Calculated properties

AuVO4 (P-1) by r²SCAN+U -> compression modulus 106 GPa
Hf3ZnO (Cmcm) by r²SCAN+rVV10 -> formation energy from the elements -1.26 eV per atom